Calculated properties

Compound, Symmetry, Theory, Calculated least direct gap [eV]
RbNiCl3, P63/mmc, HSE06, 4.45
C13H13BrN2O4, No. 2, r2SCAN+rVV10, 2.12